With HSE06-D3(BJ)//r²SCAN+rVV10, we obtain for the etch step (*O)3Si(CH3) + HF(g) → (*O)3SiF + CH4(g) (HF replacing CH3) on amorphous SiO2 with 4.1 Si-CH3 per nm² (at the Si that starts bonded to O at 1.61, O at 1.64, O at 1.66 and C at 1.84 Å, whose 1.84 Å bond breaks, 1.45 nm² cell) (remark: r2SCAN+rVV10 missed its lab check on barriers; may include the release of crowding strain; one patch of a glass that a learned potential made; one site of one small amorphous model) a barrier height ΔE‡ above the adsorbed pre-reaction complex of 2.11 eV, a TS energy relative to isolated reactants of 1.71 eV and a reverse activation barrier with respect to the adsorbed final state of 3.38 eV. With RPBE//r²SCAN+rVV10, we obtain for the etch step (*Si)2SiF2 + H2O(g) → (*Si)SiF2(OH) + *SiH (H2O breaking the Si-Si back bond; once the site has reacted with 1 HF) on H-terminated Si(111) with one H per top-layer Si atom (1.15 nm² slab cell) (remark: r2SCAN+rVV10 missed its lab check on barriers) a barrier height measured from the adsorbed state of 1.44 eV, a transition state energy with respect to the separated reactants of 1.47 eV, an activation energy of the reverse reaction of 1.68 eV and an overall activation energy, taken as the largest climb from any state to a later one of 1.47 eV. With RPBE//r²SCAN+rVV10, we obtain for the etch step (*N)2(*NH)SiF + NH3(g) → (*N)2SiF(NH2)···*NH2 (NH3 adding across the Si-N back bond (to *NH)) on β-Si3N4(0001) with surface group densities of 6.0 nm⁻² for NH2 and 6.0 nm⁻² for NH (A_cell = 1.50 nm²) (remark: r2SCAN+rVV10 missed its lab check on barriers; a higher saddle may lie on the way) a barrier height ΔE‡ above the adsorbed pre-reaction complex of 2.71 eV, a TS energy relative to isolated reactants of 2.63 eV and a reverse barrier height of 0.62 eV. Calculations on the reaction SiMe2(NMe2)2 → SiMe2(NMe2)* + NMe2* (SiMe2(NMe2)2 = bis(dimethylamino)dimethylsilane) on Mo(110) (clean surface) (in-plane cell area 1.12 nm²) with optB88-vdW//r²SCAN+rVV10 (remark: r2SCAN+rVV10 missed its lab check on barriers; crowded by its periodic images) yield a barrier height measured from the adsorbed state of 0.09 eV and an ETS relative to the separated reactants of -1.37 eV. Calculations on the etch step CH3F(g) → CH3 (on 1 N) + F (on 1 Al) (CH3F breaking its C-F bond) on uncovered AlN (10-10) crystal face (A_cell = 0.93 nm²) with rev-vdW-DF2//r²SCAN+rVV10 (remark: not checked against measurements) yield a barrier height ΔE‡ above the adsorbed pre-reaction complex of 0.78 eV, a TS energy relative to isolated reactants of -0.06 eV and a reverse barrier height of 3.51 eV. Calculations on the reaction SiMe3(OMe) → SiMe3* + OMe* (SiMe3(OMe) = methoxytrimethylsilane) on Cu(111) (clean surface) (in-plane cell area 0.88 nm²) with optB88-vdW//r²SCAN+rVV10 (remark: r2SCAN+rVV10 missed its lab check on barriers) yield a barrier height measured from the adsorbed state of 1.48 eV and an ETS relative to the separated reactants of 0.88 eV. With HSE06-D3(BJ)//r²SCAN+rVV10, we obtain for the etch step (*Si)2(*SiCl)GeCl + Cl2(g) → (*Si)2GeCl2 + *SiCl2 (Cl2 breaking the Ge-Si dimer bond) on Si0.5Ge0.5(100)-(2×1) slab with every dimer atom bonded to a single Cl (Ge site, starting bonds (Å): Cl 2.16, Si 2.40, Si 2.41, Si 2.46, cell 1.22 nm²) (remark: r2SCAN+rVV10 missed its lab check on barriers; a lower path may exist; one random arrangement of the alloy) a barrier height measured from the adsorbed state of 1.59 eV, a transition state energy with respect to the separated reactants of 1.39 eV, an activation energy of the reverse reaction of 2.91 eV and an overall activation energy, taken as the largest climb from any state to a later one of 1.59 eV. With r²SCAN+rVV10, we obtain for the etch step (*NH)2(*O)SiF + HF(g) + H2O(g) → (*NH)(*O)SiF2 + *NH2 + H2O(g) (HF breaking the Si-N back bond, with H2O as the proton's relay) on amorphous Si2N2O with 1.7 NH2, 3.4 OH and 3.4 NH per nm² (at the Si that starts bonded to F at 1.59, O at 1.64, N at 1.69 and N at 1.71 Å, whose 1.71 Å bond breaks, 1.18 nm² cell) (remark: this method missed its lab check on barriers; its edge-sharing tetrahedra may be unusually reactive; one patch of a glass that a learned potential made; one site of one small amorphous model; the surface is metastable, as it has a lower form) a barrier height ΔE‡ above the adsorbed pre-reaction complex of 0.78 eV, a TS energy relative to isolated reactants of -0.47 eV and a reverse activation barrier with respect to the adsorbed final state of 1.46 eV. Calculations on the ligand transfer Cl* + HI → I* + HCl, which hands I to a top Ni atom (originally bonded to 5 Cl) on NiCl2(10-14) (1.44 nm² cell) with rev-vdW-DF2//r²SCAN+rVV10 (remark: r2SCAN+rVV10 missed its lab check on barriers; the saddle may be that of another motion) yield a barrier height measured from the adsorbed state of 0.86 eV, a transition state energy with respect to the separated reactants of 0.47 eV and a reverse barrier height referenced to the adsorbed products of 0.90 eV. With PBE0-D3(BJ) on r²SCAN+rVV10 geometries, we obtain for the reaction Si-H + H2O → Si-OH + H2 of one molecule with one Si-H bond in hydrogenated amorphous silicon (a-Si:H) containing 10% hydrogen (H12Si108 supercell) (at one 1.49 Å bond picked as typical, with the attacked Si bonded to H at 1.49, H at 1.49, Si at 2.34 and Si at 2.36 Å, and the leaving H to 1 Si) (remark: barely checked against measurements; a learned potential made the glass; probably about 0.2 eV too low, to judge by coupled cluster on molecules) a barrier to reaction from the molecule's energetically most favourable state beside the bond of 1.06 eV. With optB88-vdW//r²SCAN+rVV10, we obtain for the reaction Ru(C6H6)(chd) → Ru(chd)* + C6H6* (Ru(C6H6)(chd) = (benzene)(1,3-cyclohexadiene)ruthenium) at a full inhibitor layer of butanethiol (bound by BuSH → C4H9S* + ½ H2; 5.6 per nm²) on clean (100)-oriented TiN surface (in-plane cell area 1.78 nm²) (remark: not checked against measurements; from a constrained structure, not a true saddle; its electronic state is in doubt; the inhibitors move aside, over an unknown barrier; the reference layer relaxed to a lower form) a barrier height measured from the adsorbed state of 6.46 eV. Calculations on the etch step *Hf + *OH + HF(g) → *Hf-F + H2O(g) (HF turning OH into H2O) on hydroxylated m-HfO2(001) [7.6 bridging OH nm⁻²] (1.06 nm² slab cell) with r²SCAN+rVV10 (remark: not checked against measurements; the barrier may be largely the molecule's release from another site) yield a barrier height measured from the adsorbed state of 0.29 eV, a transition state energy with respect to the separated reactants of -0.50 eV and a reverse barrier height referenced to the adsorbed products of 0.40 eV. Calculations on the reaction O-H* + AlMe2Cl → O-AlMeCl* + CH4 (first ligand exchange) on a-Ta2O5 with 4.7 OH/nm² (in-plane supercell area 1.27 nm²) with RPBE//r²SCAN+rVV10 (remark: r2SCAN+rVV10 missed its lab check on barriers; one patch of a glass that a learned potential made; other bonds change too) yield a ΔE‡ (from the adsorbed state) of 0.71 eV. Calculations on the reaction O-H* + MoOCl4 → O-MoOCl3* + HCl on a-WO3 with 4.1 OH/nm² (W native oxide model) (in-plane cell area 1.46 nm²) with r²SCAN+rVV10 (remark: this method missed its lab check on barriers; a lower path may exist; one patch of a glass that a learned potential made; the saddle may be that of another motion) yield a barrier height measured from the adsorbed state of 0.88 eV and an ETS relative to the separated reactants of -0.10 eV. Calculations on the etch step *TiF2 + *O + HF(g) + HF(g) → *TiF2-F + *O-H + HF(g) (HF splitting its H-F bond over TiF2 and O, with a second HF as the proton's relay) on fluorinated rutile TiO2(110), with 5.2 terminal F and 5.2 bridging F per nm² (at a site where one Ti atom starts bonded to O at 1.86, O at 1.90, O at 1.90, O at 2.02, F at 1.97, F at 1.97 Å, 1.15 nm² cell) with r²SCAN+rVV10 (remark: not checked against measurements; sensitive to the slab's thickness; the surface is metastable, as it has a lower form) yield a barrier height measured from the adsorbed state of 1.05 eV, a transition state energy with respect to the separated reactants of 0.36 eV and a reverse barrier height referenced to the adsorbed products of 0.35 eV. Calculations on the reaction Si-OH + H2O → Si-OH + H2O of one molecule with one Si-OH bond in amorphous SiO2 with one OH group to six Si (modelled as Si36O75H6) (at the bond with the lowest transition state found) with r²SCAN on r²SCAN+rVV10 geometries (remark: barely checked against measurements; the glass is a bond-switching model; probably about 0.2 eV too low, to judge by coupled cluster on molecules) yield a barrier to reaction from the molecule's energetically most favourable state beside the bond of 1.47 eV. With HSE06-D3(BJ)//r²SCAN+rVV10, we obtain for the reaction O-H* + Ti(NMe2)4 → O-Ti(NMe2)3* + HNMe2 (first ligand exchange) on m-ZrO2(-111) surface hydroxylated with 4.5 bridge-bonded OH per nm² (in-plane supercell area 1.33 nm²) (remark: r2SCAN+rVV10 missed its lab check on barriers) a ΔE‡ (from the adsorbed state) of 0.22 eV, an ETS relative to separated reactants of -1.75 eV, an Eb,rev referenced to the adsorbed products of 0.27 eV and an overall energy barrier including desorption (largest rise from any state to a later one) of 0.22 eV. Calculations on the reaction O-H* + ZrCp(NMe2)3 → O-Zr(C5H5)(NMe2)2* + HNMe2 (first ligand exchange) on OH-terminated α-Al2O3(0001) with a bridging-OH coverage of 15.3 per nm² (in-plane supercell area 1.37 nm²) with HSE06-D3(BJ)//r²SCAN+rVV10 (remark: r2SCAN+rVV10 missed its lab check on barriers) yield a ΔE‡ (from the adsorbed state) of 1.20 eV, an ETS relative to separated reactants of 0.04 eV and an Eb,rev referenced to the adsorbed products of 0.41 eV. Calculations on the ligand transfer F* + Al(CH3)3 → CH3* + AlF(CH3)2, which hands CH3 to a top Zn atom (originally bonded to 4 F and 1 O) on fluorinated wurtzite ZnO(10-10), with 11.9 F per nm² (1.34 nm² cell) with r²SCAN+rVV10 (remark: this method missed its lab check on barriers; a higher saddle may lie on the way; a lower path may exist; the saddle may be that of another motion; the surface is metastable, as it has a lower form) yield a barrier height measured from the adsorbed state of 0.11 eV, a transition state energy with respect to the separated reactants of -1.18 eV, a reverse barrier height referenced to the adsorbed products of 0.96 eV and an overall barrier including desorption (largest rise from any state to a later one) of 1.61 eV. Calculations on the reaction Al-O + H2O → Al-OH + H-O of one molecule with one Al-O bond in vitreous MgAl2O4 (attack on Al in one AlO6 unit, breaking a representative 1.91 Å bond to O with 3 Al and 1 Mg neighbors at 91°, 95° and 166° to that bond) with rev-vdW-DF2 on r²SCAN+rVV10 geometries (remark: barely checked against measurements; a learned potential made the glass; other bonds change too; probably about 0.2 eV too low, to judge by coupled cluster on molecules; the search is unsure in glasses with a metal; includes the molecule's move from another atom, where it may react more easily) yield a barrier to reaction from the molecule's energetically most favourable state beside the bond of 2.51 eV. Calculations on the reaction RuO4 → RuO3* + O* on bare tetragonal W2N(001), of the β-Mo2N type (1.46 nm² cell) with rev-vdW-DF2//r²SCAN+rVV10 (remark: r2SCAN+rVV10 missed its lab check on barriers; a higher saddle may lie on the way; its electronic state is in doubt; other bonds change too; the saddle may be that of another motion; the slab has a lower form) yield a barrier height measured from the adsorbed state of 1.05 eV and an ETS relative to the separated reactants of -9.06 eV. Calculations on the reaction SiCl2(g) + H* → SiHCl2* (insertion in a surface bond) at a surface Si atom on H-saturated 4H-SiC(11-20) (in-plane supercell area 1.07 nm²) with ωB97M-V//r²SCAN+rVV10 (remark: not checked against measurements) yield a ΔE‡ (from the adsorbed state) of 0.97 eV, an ETS relative to separated reactants of 0.46 eV, an activation energy of the reverse reaction of 1.91 eV and an overall reaction barrier, maximum energy rise from any state to a subsequent state of 0.97 eV. With r²SCAN+rVV10, we obtain for the reaction Sn (second layer) + Si (top layer) → Sn (top layer) + Si (second layer) (direct exchange between the top two layers; the two bonded atoms swap places directly, with no adatom or vacancy to help) on H-passivated Si(001)-(2×1) with −3.0% biaxial in-plane strain (in-plane supercell area 2.22 nm²) (remark: not checked against measurements) an E_act of 2.46 eV and an activation energy of the reverse reaction of 2.54 eV. Calculations on the reaction SbH3(g) → SbH2* + H* (dissociative adsorption) at two bonded surface atoms (bare Ge and bare Ge) on otherwise H-passivated Ge(110) surface (in-plane supercell area 1.36 nm²) with HSE06-D3(BJ)//r²SCAN+rVV10 with a ωB97M-V cluster correction (remark: r2SCAN+rVV10 missed its lab check on barriers) yield a ΔE‡ (from the adsorbed state) of 0.88 eV, an ETS relative to separated reactants of 0.07 eV and an activation energy of the reverse reaction of 2.29 eV. Calculations on the reaction Si(nBu)(OH)3 → C4H11O3Si* + H* (by O-H scission; Si(nBu)(OH)3 = butyltrihydroxysilane) on W(110) (clean surface) (in-plane cell area 1.13 nm²) with r²SCAN+rVV10 (remark: this method missed its lab check on barriers; the adsorbed molecule has a nearly broken bond) yield a barrier height measured from the adsorbed state of 0.63 eV. Calculations on the etch step *TiF3 + *F → TiF4(g) (the Ti is an adatom, and takes F from the terrace) on F-covered Ti(0001) (0.8 F atoms per nm² on the terrace) (1.19 nm² slab cell) with rev-vdW-DF2//r²SCAN+rVV10 (remark: not checked against measurements; a higher saddle may lie on the way; its electronic state is in doubt; r2SCAN+rVV10's magnetism here may be an artefact) yield an E_act of 0.64 eV, a reverse barrier height referenced to the adsorbed products of 0.16 eV and an overall barrier including desorption (largest rise from any state to a later one) of 4.09 eV.